According to DFT-PBEsol, cubic RbKNaBi (space group F-43m, cubic) has a lowest optical phonon at the zone centre (negative if imaginary) of 56.05 cm⁻¹. According to r2SCAN+D3(BJ), rhombohedral perovskite LaGaO3 (uniaxial strain ∥ [1-100]: +3.6%) has a lowest optical phonon at the zone centre (negative if imaginary) of 33.85 cm⁻¹, a mean electronic relative permittivity of 4.666 and a long-wavelength refractive index (mean over directions) of 2.160.